First-principles data

When monoclinic CdZn₂O₃ (space group Cc, monoclinic) is calculated with B3LYP, of the electrons alone, at long wavelengths, the birefringence is 0.011 and the index of refraction (n) is 2.049.
When ZrSiO4 (space group I41/amd) is calculated with PBE0, of the electrons alone, at long wavelengths, the birefringence is 0.055 and the index of refraction (n) is 1.913. When it is measured, the size of the birefringence is 0.06 (zircon, at 589 nm, uniaxial positive) and the refractive index is 1.96 (zircon).
When VO (space group Pmmn) is calculated with HSE06, on the structure from r²SCAN+U, of the electrons alone, at long wavelengths, the birefringence is 0.113 and the index of refraction (n) is 2.349.
When rhombohedral Li₃Nb₃TeO₁₂ (space group R3, rhombohedral) is calculated with r²SCAN, of the electrons alone, at long wavelengths, the birefringence is 0.014 and the index of refraction (n) is 2.227.
When triclinic Hf₁₅SiO₃₂ (space group P1, triclinic) is calculated with r²SCAN, of the electrons alone, at long wavelengths, the birefringence is 0.070 and the index of refraction (n) is 2.112.
We ran HSEsol, of the electrons alone, at long wavelengths on wurtzite BeO (space group P63mc) and found that its birefringence is 0.016 and its index of refraction (n) is 1.717. When BeO (P63mc) is measured, the size of the birefringence is 0.014 (single crystal) and the refractive index is 1.725 (bromellite).
When monoclinic BaZnGaF₇ (space group P2₁/c, monoclinic) is calculated with r²SCAN0, of the electrons alone, at long wavelengths, the birefringence is 0.017 and the index of refraction (n) is 1.494.
We ran HSE06, on the structure from r²SCAN+U, of the electrons alone, at long wavelengths on trigonal Ba₆Mo₃O₁₄ (space group P3, trigonal) and found that its birefringence is 0.019 and its index of refraction (n) is 1.878.
We ran HSEsol, of the electrons alone, at long wavelengths on MgCdO2 (space group R-3m) and found that its birefringence is 0.024 and its index of refraction (n) is 1.990.
When Hf2ZrGeO8 (space group I-42m) is calculated with r²SCAN, of the electrons alone, at long wavelengths, the birefringence is 0.072 and the index of refraction (n) is 2.147.
When defect chalcopyrite ZnAl₂Te₄ is calculated with r²SCANh, of the electrons alone, at long wavelengths, the birefringence is 0.009 and the index of refraction (n) is 2.630.
We ran HSE06, on the structure from r²SCAN+U+rVV10, of the electrons alone, at long wavelengths on Ca2TiWO6 (space group P21/c) and found that its birefringence is 0.150 and its index of refraction (n) is 2.820.